r²SCAN run on amorphous Ga-Zn oxide (Ga:Zn = 1:5), O atom (bonded to 4 Zn; 3.71 Å from the defect) at interstitial H (charge +1; as a hydroxyl; nearest metals Zn at 2.4 Å, Zn at 2.6 Å, Zn at 3.1 Å, Ga at 3.1 Å and Zn at 3.1 Å) (remark: such values missed their lab check; a learned potential made the glass) finished: electric quadrupole coupling constant C_Q of the O-17 nucleus = -1.58 MHz, quadrupole asymmetry parameter η = 0.21
r²SCAN with HSE06 band edges run on Al₃GaP₄ (space group P4̄3m), interstitial Ag (Agᵢ), an ordered alloy, with the pure elements as reservoirs (remark: a lower state may be missing; not checked against measurements) finished: defect formation energy at mid-gap = 2.15 eV, equilibrium charge state for a mid-gap Fermi level = 1 e
r²SCAN+rVV10 run on t-ZrO₂ (space group P42/nmc) with uncompensated vacancies on 1.56% of the O sublattice, clamped to the polar phase's (111) plane at +2% biaxial strain, in its own lowest orientation, Zr32O63 cell (remark: this method missed its lab check) finished: ΔE vs. polar Pca21 film = 17.8 meV per formula unit
DD-PBE0 run on migration of O vacancies along the (210) twin boundary in the monoclinic phase of HfO₂, charge +2 (remark: the same calculation in r2SCAN missed its lab check; no finite-size charge correction; the two grains differ in potential) finished: migration barrier along [001] = 1.01 eV, Em in the plane, perpendicular to [001] = 1.82 eV, excess migration barrier over bulk for the easiest direction = 0.18 eV
RPBE at r²SCAN's lattice run on red copper oxide (space group Pn3̄m), interstitial H (Hᵢ), charge 0, D2d symmetry finished: mean separation of the defect's hydrogen atom from 4 neighbouring copper atoms = 1.835 Å
harmonic transition-state theory on rev-vdW-DF2 run on reaction Si(CH3)(OC(CH3)(CHC(CH3)(O)))* → acac* + SiCH3* on Pt(111), acac: acetylacetonate (remark: this method missed its lab check on barriers) finished: log10 of the rate constant of the forward reaction in s⁻¹ at 200 °C = 3.6, log10 of the rate constant of the forward reaction in s⁻¹ at 300 °C = 5.4, log10 of the rate constant of the forward reaction in s⁻¹ at 400 °C = 6.7, log10 of the backward rate constant in site⁻¹ s⁻¹ at 300 °C and unit coverages = 10.4
r²SCAN+rVV10 run on one Cs adatom on free-standing monolayer 1H-MoS₂ with one Mo replaced by Re, at its deepest site (remark: the spin state depends on the k-mesh) finished: Hirshfeld magnetic moment of Cs = 0.00 μ_B, net spin moment = 0.0 μ_B
HSE06 on r²SCAN geometries run on amorphous oxide with a metal composition of In:Ga:Zn = 1:4:1, O atom (bonded to 2 Ga and 1 Zn; 3.82 Å from the defect) at an O vacancy (charge +2; the missing O was bonded to 1 In, 1 Ga and 1 Zn; nearest metals Ga at 2.4 Å, Zn at 2.6 Å, In at 2.6 Å, Ga at 2.8 Å and Ga at 2.9 Å) (remark: such values missed their lab check; a learned potential made the glass) finished: electric quadrupole coupling constant C_Q of the O-17 nucleus = 5.80 MHz
r²SCAN run on zircon-type hafnium(IV) silicate, Sc incorporated on the Hf sublattice (Sc_Hf) finished: scandium Bader net charge at a total defect charge of -1 = 2.19 e
ωB97M-V/C-PCM//B3LYP-D4 run on H₃PO₄-mediated Al–N bond scission in the AlN model cluster AlCl₂(H₂O)-NH₂ in water, 3 further explicit waters, etchant at 1 mol/L, a path on which the metal first binds the new group (remark: this method missed its lab check; includes the metal's uptake of water; the metal may hold too few waters) finished: Gibbs free energy of the product complex relative to the separated reactants at 25 °C = -56.4 kJ/mol
r²SCAN+rVV10 run on (101) surface of α-cristobalite SiO₂ with 4.9 Q³ silanols per nm², reaction O-AlMeCl* + H → O-AlCl* + CH4 (ligand's removal by a hydrogen atom; following O-H* + AlMe2Cl → O-AlMeCl* + CH4; the grafted Al is bonded to one O and one OH of the surface), 1.63 nm² cell (remark: not checked against measurements) finished: forward barrier from the adsorbed state = 0.87 eV, ΔE‡ relative to separated reactants = 0.79 eV, ΔE‡_rev (adsorbed products → TS) = 1.86 eV, effective activation barrier E_eff (maximum height of any state above any preceding state, desorption included) = 0.87 eV
ωB97X-D3(BJ) run on transition state of the gas-phase ligand exchange Ru(CH3)Cp(CO)2 + SiH3N(CH3)2 → Ru(N(CH3)2)Cp(CO)2 + SiH3CH3, singlet path finished: breaking Ru–C bond length = 2.41 Å, Mayer bond order (MBO) of the Ru–C bond being broken = 0.40, breaking Si–N bond length = 1.87 Å, Mayer bond order (MBO) of the Si–N bond being broken = 0.70, r_Ru–N (forming bond) = 2.10 Å, Mayer bond order of the incipient Ru···N bond = 0.48
binary-encounter-Bethe (BEB) theory on G0W0 levels//ωB97X-D3(BJ) run on gaseous TiCl3(OMe), name: trichloro(methoxo)titanium (remark: not checked against measurements) finished: total cross section for ionization by electron impact at 100 eV = 17.6 Å², total cross section for ionization by electron impact at 200 eV = 14.0 Å², total cross section for ionization by electron impact at 500 eV = 8.23 Å², total cross section for ionization by electron impact at 1000 eV = 4.99 Å²
r²SCAN run on iridium monosilicide (space group Pnma), free-standing [001] nanowire (d = 1.07 nm), 40 atoms per repeat, as Ir20Si20 (remark: not checked against measurements) finished: energy per atom relative to the bulk crystal at 0 K = 0.758 eV atom⁻¹, excess energy normalized by the nominal surface area at 0 K = 2.30 J/m²
rev-vdW-DF2 run on CH₃OH* decomposition to CH₂OH* and H* on the (211) face of iridium carrying 1.6 acetylacetonate groups per square nanometer, 1.82 nm² cell, acac: acetylacetonate (remark: this method missed its lab check on clean surfaces' barriers; the layer has a lower arrangement that the search missed; the layer rearranges into a higher form than its reference, and a lower one may exist; the search may have missed a lower arrangement of the layer; any barrier to entering the layer is left out) finished: apparent activation energy relative to the gas-phase reactant = -0.43 eV
HSE06 run on magnesium monoxide (space group Fm3̄m), F incorporated on the O sublattice next to Sc incorporated on the Mg sublattice (F_O–Sc_Mg), charge +1, spin 1/2, about C2v symmetry, nucleus: F with 5 Mg at 2.08 to 2.24 Å and 1 Sc at 2.26 Å, part of the defect, 2.26 Å from the atom with the most spin (remark: in a test radical the isotropic part was over 25% off the all-electron value) finished: Fermi contact hyperfine constant for ¹⁹F = 8.06 MHz, ¹⁹F axial hyperfine parameter (A∥ − a_iso)/2 = 31.4 MHz